Within r²SCAN+D3(BJ)-ATM, Cu2CdSiSe4 (I-42m) is found to have a volume per atom of 22.1 Å3/atom. barium selenite (BaSeO3) (P21/m) was studied in HSE06+BSE, where its binding energy of the lowest Q = 0 exciton equals 1.217 eV, its spectral position of the lowest-energy bright exciton equals 4.040 eV and its n at 589 nm including e–h interaction equals 1.911. Within HSEsol, CaPtSe6 (P-1) is found to have a theoretical energy band gap of 0.86 eV. Within DFT-HSE06, Ga5Al3N7As (P3m1) is found to have a theoretical energy band gap of 0.00 eV.